First-principles data

- TiAl3 in I4/mmm, No. 139, manganese atom occupying a titanium lattice site (Mn_Ti), rich limits from the elemental reference phases or the onset of spontaneous vacancy formation, neglecting secondary compound phases: PBEsol on r2SCAN geometries (remark: not checked against measurements) heat of solution of bulk manganese at the Ti-rich limit 1.18 eV, heat of solution of bulk manganese at the Al-rich limit -0.43 eV
- Ta2N in P-31m, No. 162, silicon interstitial defect (Si_i): PBEsol on r2SCAN geometries (remark: not checked against measurements; it pushes an atom of N off its site) E_sol(Si) vs. bulk Si 4.24 eV
- interstitial Co impurity in hydrogenated silicon nitride dielectric (amorphous SiN:H, [H] = 20 at.%), q = -1 e, Fermi level in mid-gap, arithmetic mean over the global-minimum sites of the cells: DD-PBE0 on r2SCAN geometries (remark: not checked against measurements; the glass is a bond-switching model; this method may prefer other sites) dissolution energy with respect to a free Co atom -1.21 eV
- sp²-bonded a-BN, one NH3 molecule, lowest-energy site in one cell, centered 2.02 Å from the nearest atom of the pristine glass, shortest contact N–B 1.62 Å: PBE0-D3(BJ) on r2SCAN+rVV10 geometries (remark: not checked against measurements; the glass is a bond-switching model; for the intact gas, which may also react with the glass) E(host + dissolved gas) − E(host) − E(free gas) -1.57 eV
- Si40C44H60 model of a-SiC:H at 42 at% H, one Ne atom, lowest-energy site in one cell, centered 2.93 Å from the nearest atom of the pristine glass, shortest contact Ne–H 2.93 Å: rev-vdW-DF2 on r2SCAN+rVV10 geometries (remark: not checked against measurements; the glass is a bond-switching model) E(host + dissolved gas) − E(host) − E(free gas) -0.13 eV
- Si40O40N18C10H14 model of amorphous SiOCN with 11 at.% hydrogen, one H2 molecule, at the minimum-energy site of one simulation cell, centre 2.55 Å from the closest atom of the guest-free glass, closest contact H···H = 2.40 Å: r2SCAN+rVV10 (remark: not checked against measurements; the glass is a bond-switching model) E(host + dissolved gas) − E(host) − E(free gas) -0.14 eV, change in zero-point energy on dissolution 0.05 eV
- Zr in P63/mmc, No. 194, copper interstitial defect (Cu_i): PBEsol on r2SCAN geometries (remark: not checked against measurements) E_sol(Cu) vs. bulk Cu 1.54 eV
- an extra Mg atom in amorphous MgSiO3, charge +2, Fermi level at mid-gap, mean over cells' lowest sites: HSE06 on r2SCAN geometries (remark: not checked against measurements; a learned potential made the glass; the glass settled further in some cells) dissolution energy with respect to a free Mg atom -4.20 eV
- HfN in Fm-3m, No. 225, gold interstitial defect (Au_i): optB86b-vdW on r2SCAN geometries (remark: not checked against measurements; it pushes an atom of N off its site) E_sol(Au) vs. bulk Au 10.35 eV
- a-C:H with a hydrogen content of 36 at.% (simulation cell C96H54), one CO molecule, lowest-energy site in one cell, centered 2.64 Å from the nearest atom of the pristine glass, shortest contact O–H 2.67 Å: r2SCAN+rVV10 (remark: not checked against measurements; the glass is a bond-switching model; for the intact gas, which may also react with the glass) E(host + dissolved gas) − E(host) − E(free gas) -0.33 eV, change in zero-point energy on dissolution 0.02 eV
- TiSi in Pnma, No. 62, N bound to the Ti vacancy, N coordinated by 2 Si and 3 Ti, vacancy formation energy included, N from NH3 releasing H2, removed Ti referenced to elemental Ti: RPBE on rescaled r2SCAN geometries (remark: not checked against measurements) heat of solution without zero-point correction 4.24 eV, ΔE_sol (with r2SCAN ZPE correction) 3.82 eV
- Ti in P63/mmc, No. 194, N–vacancy complex, N coordination: 6 Ti, incl. E_f(vacancy), N source: NH3, H2 released: RPBE on rescaled r2SCAN geometries (remark: not checked against measurements; a site further from the vacancy may bind it more) heat of solution without zero-point correction -0.40 eV, ΔE_sol (with r2SCAN ZPE correction) -0.80 eV
- TiB2 in P6/mmm, No. 191, cobalt atom occupying a titanium lattice site (Co_Ti): r2SCAN meta-GGA (remark: not checked against measurements; may not be converged with the cell's size) defect formation energy of dissolved Co, chemical potentials fixed by bulk Co and bulk Ti 4.38 eV
- standard-density a-SiO2 network prepared by the bond-switch technique, one Ar atom, lowest-energy site in one cell, centered 3.2 Å from the nearest atom of the pristine glass, shortest contact Ar–O 3.22 Å: PBE0-D3(BJ) on r2SCAN+rVV10 geometries (remark: not checked against measurements; the glass is a bond-switching model) E(host + dissolved gas) − E(host) − E(free gas) -0.23 eV
- an extra Al atom in amorphous silicon oxycarbide with 9% C and no H, charge +1, Fermi level at mid-gap, mean over cells' lowest sites: PBEsol on r2SCAN geometries (remark: not checked against measurements; the glass is a bond-switching model; the glass settled further in some cells) insertion energy relative to bulk Al 0.59 eV, dissolution energy with respect to a free Al atom -3.22 eV
- amorphous InGaZnO4 with one added Sc atom, q = +3 e, Fermi level in mid-gap, arithmetic mean over the global-minimum sites of the cells: r2SCAN meta-GGA (remark: not checked against measurements; a learned potential made the glass) insertion energy relative to bulk Sc -7.88 eV, dissolution energy with respect to a free Sc atom -11.88 eV
- amorphous Si3N4 with one added In atom, q = +1 e, Fermi level in mid-gap, arithmetic mean over the global-minimum sites of the cells: HSE06 on r2SCAN geometries (remark: not checked against measurements; a learned potential made the glass; the guest binds to a flaw of the glass in some cells; the glass settled further in some cells) dissolution energy with respect to a free In atom -0.91 eV
- borophosphosilicate glass with three B and two P to 14 Si (modelled as Si28B6P4O75), one triplet O2 molecule, at one cell's lowest site, centred 2.84 Å from the nearest atom of the undisturbed glass, closest contact O to O 2.89 Å: rev-vdW-DF2 on r2SCAN+rVV10 geometries (remark: not checked against measurements; the glass is a bond-switching model; the search can miss sites where the gas takes an electron or reacts) E(host + dissolved gas) − E(host) − E(free gas) -0.23 eV
- amorphous Ta4N5 with one added Si atom, starting positions at the largest voids, after relaxation, mean over sites: PBEsol on r2SCAN geometries (remark: not checked against measurements; a learned potential made the glass; the glass settled further at some sites) insertion energy relative to bulk Si 0.23 eV
- MoN (molybdenum mononitride) in Pnma, Ag substitutional on N: PBEsol on r2SCAN geometries (remark: not checked against measurements; the perfect host can distort, which makes this less sure) heat of solution of silver (references: bulk Ag, N2) 7.52 eV
- PtAl2 in Fm-3m, No. 225, F bound to the Al vacancy, F coordinated by 2 Al, one Pt displaced from its lattice site onto the Al sublattice, vacancy formation energy included, F from HF releasing H2, elemental Al reference: r2SCAN meta-GGA (remark: not checked against measurements) heat of solution without zero-point correction 2.46 eV, solution energy E_sol including zero-point energy 2.39 eV
- TiAlN2 in I41/amd, No. 141, hydrogen interstitial defect (H_i), most stable site, H next to 2 Ti and 4 N and 2 Al, H taken from H2 gas: r2SCAN meta-GGA (remark: not checked against measurements) heat of solution without zero-point correction 2.55 eV, solution energy E_sol including zero-point energy 2.70 eV
- NiAl in Pm-3m, Ga on Ni's site: RPBE on r2SCAN geometries (remark: not checked against measurements) defect formation energy of dissolved Ga, chemical potentials fixed by bulk Ga and bulk Ni 1.77 eV
- amorphous Si3N4 with one added Sb atom, net charge 0, mean of per-cell minimum-energy sites: DD-PBE0 on r2SCAN geometries (remark: not checked against measurements; a learned potential made the glass; the guest binds to a flaw of the glass in some cells) dissolution energy with respect to a free Sb atom 0.97 eV